Calculated properties

cubic LiCl (100) on monoclinic SrSiO₃ (100), coincidence cell 2 by r2SCAN+rVV10 with HSE06 band edges => valence offset (film less substrate) 0.414 eV, conduction offset (film less substrate) 1.85 eV
cubic CaF₂ (110) with a cubic FeCo (110) overlayer by r2SCAN+rVV10 (remark: this method failed a lab check: work of separation) => work of separation 0.880 J/m²
Fm-3m NaI(110) on F-43m YPtSb(110), fit 3 by r2SCAN+rVV10 => work of separation 1.01 J/m², shortest distance across 3.07 Å, interface dipole -0.880 eV
Sc₆CN₂ [P3̄1m] by r²SCAN => largest atomic moment 0.19 μB, magnetisation 0.00 T, size of the spin polarisation at Fermi level 0.00 %, lead of parallel spins over the best other order -33 meV per magnetic atom
RuAl (110)/tetragonal zirconia-type ZrO₂ (001) stack by r2SCAN+rVV10 with HSE06 band edges => electron barrier 1.40 eV
HoB₃ [Pmc2₁] by r²SCAN => density 7.57 g/cm³, energy above competing phases 53 meV/atom, states at Fermi level 0.14 per eV per atom
W (100) (Pm3̄n) with a hexagonal Mg (0001) overlayer, coincidence cell 2 by r2SCAN+rVV10 => work of separation 2.98 J/m², shortest distance across 2.75 Å, contact potential -1.29 eV
1L-In2Se3-down/1L-GaS by r2SCAN+rVV10 with HSE06 band edges (remark: this method failed a lab check: barrier for holes) => hole barrier from the lower sheet into the upper -1.33 eV
Ir (001)/MgF₂ (101) stack by r2SCAN+rVV10 with HSE06 band edges => electron barrier 3.95 eV
P63/mmc MoTe2(0001) on P6322 BaAl2O4(0001) by r2SCAN+rVV10 => work of separation 0.413 J/m², shortest distance across 3.11 Å, interface dipole -0.273 eV
tetragonal SrS₂ (112) covered by tetragonal In (101) by r2SCAN+rVV10 with HSE06 band edges (remark: this method failed a lab check: a barrier's change between two metals on one substrate) => electron barrier 1.17 eV, hole barrier 1.20 eV
Pnma LaGaO3(001) on Pm-3m LaAlO3(110) by r2SCAN+rVV10 => work of separation 3.56 J/m², shortest distance across 1.89 Å, interface dipole 0.118 eV
Im-3m Mo(110) on I41/amd HfSiO4(110) by r2SCAN+rVV10 => shortest distance across 2.10 Å, interface dipole 0.126 eV
rhombohedral KLaO₂ (101̄4) on tetragonal SnO (001) by r2SCAN+rVV10 with HSE06 band edges => valence offset (film less substrate) -0.817 eV, conduction offset (film less substrate) 4.07 eV
rhombohedral InSe (0001) with a hexagonal LiPd (101̄0) overlayer by r2SCAN+rVV10 => shortest distance across 2.42 Å, interface dipole 0.0582 eV
KBeAs [P63/mmc] by r²SCAN => shear modulus 34 GPa, Young's modulus 80 GPa
cubic PbTe (100) with a hexagonal Nb₅N₆ (101̄0) overlayer by r2SCAN+rVV10 => shortest distance across 2.59 Å, interface dipole -0.238 eV
Ti₄Ga₂N (102) [P4/mmm] by r²SCAN => work function 3.5 eV
Ti2Ge [P-62m] by r²SCAN => energy of formation -0.7 eV/atom
hexagonal Al₅C₃N (0001) on hexagonal ZnO (0001)A by r2SCAN+rVV10 with HSE06 band edges => valence offset (film less substrate) 1.67 eV, conduction offset (film less substrate) 1.45 eV
LuYO3 [P63/mmc] by r²SCAN => strain at the best match to GaN(0001) that keeps its symmetry 0.8 %, smallest cell that fits GaN(0001) within 2% 35 Å², strain at the best simple match to GaN(0001) that keeps its symmetry 12.7 %, strain at the best simple match to GaN(0001) 12.7 %
Ta₂V₄O₉ [P3̄c1] by r²SCAN => bulk modulus 181 GPa
Fm-3m Ar(100) on Ia-3 Lu2O3(100), fit 2 by r2SCAN+rVV10 => work of separation 0.283 J/m², shortest distance across 2.95 Å, interface dipole -0.399 eV
NiSi on Si(110) by r2SCAN with HSE06 band edges => electron barrier 0.502 eV, hole barrier 0.617 eV; vs experiment: NiSi on Si: Schottky barrier for electrons 0.65 eV ((100) face, n-type, no interfacial sulfur, I-V), Schottky barrier for holes 0.4 eV (p-type Si, optical barrier)
trigonal La₂O₂S (0001) with a tetragonal HfGeO₄ (001) overlayer by r2SCAN+rVV10 => work of separation 0.850 J/m², shortest distance across 1.98 Å, interface dipole 1.06 eV
Ge/GaSb₀.₂₅As₀.₇₅ heterostructure, (110) orientation, at the in-plane lattice constant of Ge by HSE06 with spin–orbit coupling => hole barrier from the first layer into the second 0.194 eV, calculated first layer's gap 0.716 eV, calculated second layer's gap 0.961 eV
1L-MoS₂/1L-WS₂ by HSE06 with r2SCAN's spin-orbit shift => calculated lower sheet's gap 2.04 eV, calculated upper sheet's gap 2.07 eV
Ga₀.₈₇₅Al₀.₁₂₅As/AlAs heterostructure, (001) orientation, at the in-plane lattice constant of AlP by HSE06 with spin–orbit coupling => electron barrier from the first layer into the second -0.457 eV, hole barrier from the first layer into the second 0.541 eV, calculated first layer's gap 1.58 eV, calculated second layer's gap 1.67 eV
rhombohedral Ga₂O₃ (011̄2) on tetragonal Sr₃SiO₅ (110) by r2SCAN+rVV10 with HSE06 band edges => valence offset (film less substrate) -1.18 eV, conduction offset (film less substrate) -2.15 eV
tetragonal PbF₄ (001) with a rhombohedral Bi₃Se₄ (0001) overlayer by r2SCAN+rVV10 => shortest distance across 2.02 Å, interface dipole -3.50 eV
Fm-3m CaS(100) on R-3m Ba2NF(10-14) by r2SCAN+rVV10 => work of separation 0.922 J/m², shortest distance across 2.46 Å, interface dipole 2.02 eV
KNaFeAlO₄ [P4₁] by r2SCAN+U => energy of formation -2.3 eV/atom